First-principles data

Task: estimate the DFT-LDA result for a one-layer AlInSSe₂ sheet isostructural with α-In₂Se₃, atomic layers Se-Al-S-In-Se counted from the bottom (the polar form is the one with its fourfold metal below, in a form with sixfold metals and the middle anion off-centre, on its own relaxed lattice) (remark: not checked against measurements).
Answer: energy relative to the polar form 113.37 meV per 5-atom cell

Q: What does PBEsol on r2SCAN+rVV10 geometries give for BaTiO₃ in the perovskite structure with 2 Sr and 2 Hf substituting for Ba and Ti, respectively, per 8 f.u. (monoclinic Cm, one special quasirandom structure, stress-free, pseudocubic axes a ≤ b ≤ c) (remark: not checked against measurements)?
A: The mean Born effective charge of O along a is -2.99 e, the mean Born effective charge of O along b is -2.99 e and the mean Born effective charge of O along c is -2.80 e.

Task: estimate the rev-vdW-DF2 result for the reaction MoO(OH)Cl2* → MoOCl2* + OH* on Mo/Si-terminated tetragonal MoSi2(110).
Answer: Mo-O distance in the transition state (breaking bond) 2.60 Å, magnitude of the transition state's imaginary frequency (rigid slab) 138 cm-1, net Bader charge on the adsorbate in the transition state -2.40 e and zero-point correction to the forward barrier 0.00 eV

Q: What does RPBE//r2SCAN+rVV10 give for the reaction In(CH3)2* → InCH3* + CH3(g) (desorption of a radical) at a surface Sb atom on otherwise clean GaSb(110) (1.58 nm² cell) (remark: not checked against measurements)?
A: The desorption energy is 1.40 eV.

Task: estimate the rev-vdW-DF2 result for the surface reaction Si₃H₈_ad → SiH₃SiH₂SiH₂_ad + H_ad on Si-terminated CoSi₂(111) in the presence of 9.0 coadsorbed Cl per nm² (A = 1.12 nm²) (remark: this method missed its lab check on clean surfaces' barriers; the surface itself rearranges; the layer rearranges into a higher form than its reference, and a lower one may exist; may include a further rebuilding of the surface; a lower path may have been missed).
Answer: activation barrier from the adsorbed reactant 1.98 eV, reverse activation barrier from the separately adsorbed products 1.54 eV and energy of the transition state relative to the gas-phase reactant 1.61 eV

Task: estimate the r2SCAN meta-GGA result for an O atom (bonded to 2 In and 1 Zn; 3.70 Å from the defect) at interstitial H (charge -1; as a hydroxyl; nearest metals Zn at 2.5 Å, In at 2.6 Å, In at 2.9 Å, In at 2.9 Å and In at 3.0 Å) in amorphous In-Zn oxide (In:Zn = 5:1) (remark: not checked against measurements; a learned potential made the glass; it may ionize in a larger cell; metals trap two of the electrons, and in HSE06 such forms are almost never as stable as charge +1; without the cell's charged background, about 0.2 eV higher per unit of positive charge; with the core hole its sign may differ).
Answer: initial-state O 1s binding-energy shift (relative to its element's mean in the defect-free film) -0.51 eV and initial-state O 1s binding-energy shift (relative to the same atom without the defect) -0.03 eV

Q: What does r2SCAN meta-GGA give for a near-interface Ga dangling bond (three N neighbours) with an extra Cl, SiO₂ on polar-face Al₀.₂₅Ga₀.₇₅N (site in Al₀.₂₅Ga₀.₇₅N, distance to interface 1 = 0.6 Å, Al₀.₂₅Ga₀.₇₅N(0001) metal face next to SiO₂) (remark: one site in one model; the site was built around H, so may be tight; a lower structure may be missing; the passivant doesn't stay bonded at the defect; the defect moves or rebonds away from this site; not checked against measurements)?
A: The passivation reaction energy (negative if exothermic) exchanging atoms with Cl2 molecules (Fermi level at mid-gap of Al0.25Ga0.75N) is -1.61 eV and the passivation reaction energy (negative if exothermic) from HCl, releasing 1/2 H2 (Fermi level at mid-gap of Al0.25Ga0.75N) is -0.64 eV.

Q: What does PBEsol on HSE06 geometries give for Os on Ga's site in InGaZnO4 [P2/m] (Ga and Zn ordered in rows, charge 0, spin 3/2, about Cs symmetry, nucleus: Ga with 5 O at 1.84 to 2.24 Å, 3.44 Å from the atom with the most spin, mean of 2 alike)?
A: The quadrupole coupling eQVzz/h of ⁶⁹Ga is 14.4 MHz and the net spin on the atom (in its Voronoi cell) is 0.018 electrons.

Task: estimate the r2SCAN meta-GGA result for a H–vacancy defect pair (Hᵢ–Va_Y) in cubic Y₂O₃ (charge -2, C1 symmetry, local vibrational mode: the 2nd highest of 3 found about its light atoms, a bend or wag of H across its bond to O).
Answer: share of the mode's kinetic energy (on the defect's H) 0.95, share of the mode's kinetic energy (on an O 0.97 Å from the defect's H) 0.03 and angle of the motion from a ⟨110⟩ direction (for the defect's H) 4 degrees

Task: estimate the harmonic transition-state theory on optB88-vdW//rev-vdW-DF2 result for the reaction Al(C2H5)(acac)* → Al(C2H5)* + acac* on Al/Cu-terminated η2-CuAl(001) (axes b < c < a) (acac: acetylacetonate) (remark: the same calculation in rev-vdW-DF2 missed its lab check on barriers).
Answer: log10 of the forward rate constant in s⁻¹ (200 °C) -4.0, log10 of the forward rate constant in s⁻¹ (300 °C) -0.6, log10 of the forward rate constant in s⁻¹ (400 °C) 1.8 and log10 of the backward rate constant in s⁻¹ (300 °C, per site at unit coverages) 7.5

Task: estimate the ωB97M-V/SMD//B3LYP-D4 with no outer waters result for [Bi(C₁₀H₁₂N₂O₈)(H₂O)₂]⁻ dissolved in water (dodecahedral, singlet, ligand bound by 2 amine N and 4 carboxyl O; ligand, in any protonation state: ethylenediaminetetraacetate).
Answer: intrinsic atomic orbital charge on Bi 1.66 e, intrinsic atomic orbital charge on the ethylenediaminetetraacetate ligand -2.80 e, mean intrinsic atomic orbital charge per water ligand 0.07 e and intrinsic atomic orbital charge on the most positive H 0.419 e

Q: What does PBEsol at r2SCAN's lattice give for a H–H defect pair (Hᵢ–Hᵢ) in rhombohedral LaAlO₃ (charge +2, Ci symmetry, local vibrational mode: the highest of 5, shared by the defect's H and H)?
A: The harmonic wavenumber is 3155 cm-1.